- hydroxylated low-cristobalite SiO<sub>2</sub>(101) with 4.9 non-geminal silanols per nm², etch step (*NH)2(*O)SiF + HF(g) + HF(g) → (*NH)(*O)SiF2···*NH2 + HF(g) (HF adding across the Si-N back bond, with a second HF as the proton's relay; NH in place of two of the site's O neighbours), A = 1.63 nm² per surface cell: rev-vdW-DF2//r2SCAN+rVV10 (remark: r2SCAN+rVV10 missed its lab check on barriers; a higher saddle may lie on the way; the saddle covers only a later part of the step) activation barrier (from the adsorbed state) 0.38 eV, transition-state energy (relative to the separated reactants) -0.64 eV